DFT results

Mg3MnO4 (Cmmm) by r²SCAN + spin-orbit coupling → orbital moments (spins along b, Mn) 0.002 μB, orbital moments (spins along a, Mn) 0.003 μB
monoclinic FePd3Pt2 (P21/m, #11) by r²SCAN + spin-orbit coupling → orbital moments (spins along [0.47 0 1], Fe) 0.076 μB, orbital moments (spins along [1 0 −0.40], Fe) 0.065 μB
rhombohedral Fe2O8Sr3 (R-3m, #166) by r²SCAN + spin-orbit coupling → orbital moments (spins along c, Fe) -0.010 μB, orbital moments (spins along a, Fe) -0.010 μB
tetragonal CaMnPd6 (P4/mmm, #123) by r²SCAN + spin-orbit coupling → orbital moments (spins along c, Mn) 0.013 μB, orbital moments (spins along a, Mn) 0.013 μB
orthorhombic P2RuV (Pmc21, #26) by r²SCAN + spin-orbit coupling → orbital moments (spins along a, Ru) 0.006 μB, orbital moments (spins along c, V) 0.003 μB, orbital moments (spins along c, Ru) 0.011 μB
tetragonal AlIrNbNi (I-4m2, #119) by r²SCAN + spin-orbit coupling → orbital moments (spins along c, Nb) 0.009 μB, orbital moments (spins along c, Ni) 0.034 μB, orbital moments (spins along c, Ir) 0.026 μB, orbital moments (spins along [110], Nb) -0.006 μB, orbital moments (spins along [110], Ni) 0.025 μB, orbital moments (spins along [110], Ir) 0.003 μB
tetragonal Cr3MnRh4 (I4/mmm, #139) by r²SCAN + spin-orbit coupling → orbital moments (spins along c, Mn) 0.016 μB, orbital moments (spins along a, Mn) 0.018 μB
orthorhombic NiPt3 (Pmmm, #47) by r²SCAN + spin-orbit coupling → orbital moments (spins along b, Ni) 0.018 μB, orbital moments (spins along c, Ni) 0.017 μB
cubic Cu7Mn (Fm-3m, #225) by r²SCAN + spin-orbit coupling → orbital moments (spins along c, Mn) 0.008 μB, orbital moments (spins along a, Mn) 0.009 μB
KMnCl3 (P4/mbm) by r²SCAN + spin-orbit coupling → orbital moments (spins along c, Mn) 0.005 μB, orbital moments (spins along a, Mn) 0.005 μB
Ti4MnFe3 (P4/mmm) by r²SCAN + spin-orbit coupling → orbital moments (spins along c, Mn) 0.014 μB, orbital moments (spins along a, Mn) 0.015 μB
NbMnFeSn (F-43m) by r²SCAN + spin-orbit coupling → orbital moments (spins along c, Mn) 0.025 μB, orbital moments (spins along c, Fe) 0.061 μB, orbital moments (spins along a, Mn) 0.017 μB, orbital moments (spins along a, Fe) 0.053 μB
tetragonal Pd6SbV (P4/mmm, #123) by r²SCAN + spin-orbit coupling → orbital moments (spins along c, V) 0.002 μB, orbital moments (spins along c, Sb) 0.002 μB, orbital moments (spins along a, V) 0.015 μB, orbital moments (spins along a, Sb) 0.000 μB
tetragonal CoIr4P3Y2 (P-4m2, #115) by r²SCAN + spin-orbit coupling → orbital moments (spins along c, Y) -0.008 μB, orbital moments (spins along a, Y) -0.005 μB
Sc2VCo2 (C2/c) by r²SCAN + spin-orbit coupling → orbital moments (spins along [0.26 0 1], Sc) -0.002 μB, orbital moments (spins along [0.26 0 1], V) -0.006 μB, orbital moments (spins along [0.26 0 1], Co) 0.033 μB, orbital moments (spins along b, Sc) -0.002 μB, orbital moments (spins along b, Co) 0.027 μB
monoclinic FeS8Ti4 (C2/m, #12) by r²SCAN + spin-orbit coupling → orbital moments (spins along [−0.17 0 1], Fe) 0.074 μB, orbital moments (spins along b, Fe) 0.060 μB
tetragonal Al2Co2Mn2NiPt (P-4m2, #115) by r²SCAN + spin-orbit coupling → orbital moments (spins along c, Mn) 0.025 μB, orbital moments (spins along c, Al) -0.003 μB, orbital moments (spins along a, Mn) 0.025 μB
orthorhombic CoPt2 (Cmcm, #63) by r²SCAN + spin-orbit coupling → orbital moments (spins along c, Co) 0.035 μB
monoclinic manganese aluminum germanide (MnAlGe) (Cm, #8) by r²SCAN + spin-orbit coupling → orbital moments (spins along b, Mn) 0.019 μB, orbital moments (spins along [0.16 0 1], Mn) 0.022 μB
orthorhombic CoLa2Mg4Pd (Amm2, #38) by r²SCAN + spin-orbit coupling → orbital moments (spins along a, Co) 0.078 μB, orbital moments (spins along a, Pd) 0.001 μB
FeNiPd4 (Cmmm) by r²SCAN + spin-orbit coupling → orbital moments (spins along c, Fe) 0.055 μB, orbital moments (spins along a, Fe) 0.055 μB
orthorhombic CrF8Sn2Sr (Pmmm, #47) by r²SCAN + spin-orbit coupling → orbital moments (spins along c, Cr) -0.011 μB
tetragonal Ga2MnNi (P4/mmm, #123) by r²SCAN + spin-orbit coupling → orbital moments (spins along c, Mn) 0.009 μB, orbital moments (spins along a, Mn) 0.019 μB
CrPd5Sb (P4/mmm) by r²SCAN + spin-orbit coupling → orbital moments (spins along c, Cr) 0.024 μB, orbital moments (spins along a, Cr) 0.024 μB
Cr6GaAl (Pm-3) by r²SCAN + spin-orbit coupling → orbital moments (spins along [111], Cr) -0.011 μB, orbital moments (spins along [2 −1 −1], Cr) -0.011 μB
Y2NiRh3 (P63/mmc) by r²SCAN + spin-orbit coupling → orbital moments (spins along c, Rh) 0.013 μB, orbital moments (spins along a, Rh) 0.020 μB
tetragonal CoGaY2 (P4/mmm, #123) by r²SCAN + spin-orbit coupling → orbital moments (spins along c, Y) -0.005 μB, orbital moments (spins along a, Y) -0.005 μB
trigonal H6K2LiMn (P-3m1, #164) by r²SCAN + spin-orbit coupling → orbital moments (spins along c, Mn) -0.008 μB, orbital moments (spins along a, Mn) 0.016 μB
tetragonal CoCsK2O2 (I4/mmm, #139) by r²SCAN + spin-orbit coupling → orbital moments (spins along c, Co) 0.015 μB, orbital moments (spins along c, O) -0.001 μB, orbital moments (spins along [110], O) 0.002 μB
tetragonal CrPt6Ta (P4/mmm, #123) by r²SCAN + spin-orbit coupling → orbital moments (spins along c, Ta) -0.041 μB, orbital moments (spins along a, Ta) -0.030 μB, orbital moments (spins along a, Cr) 0.060 μB
tetragonal FeRh9Sc2 (P4/mmm, #123) by r²SCAN + spin-orbit coupling → orbital moments (spins along c, Fe) 0.054 μB, orbital moments (spins along a, Fe) 0.050 μB
triclinic Ca2CrF8 (P-1, #2) by r²SCAN + spin-orbit coupling → orbital moments (spins along [1 0.61 0.51], Cr) -0.048 μB, orbital moments (spins along [−0.85 1 −0.30], Cr) -0.037 μB